{"formula": "monoclinic hafnium dioxide", "sg": "P2_1/c", "case": "S_O-Ca_Hf complex", "xc": "HSE", "metastable (0/-) acceptor level above the valence band [eV]": 3.20, "metastable (0/-) acceptor level below the conduction band [eV]": 2.49, "metastable (-/2-) double acceptor level above the valence band [eV]": 2.23, "metastable (-/2-) double acceptor level below the conduction band [eV]": 3.45}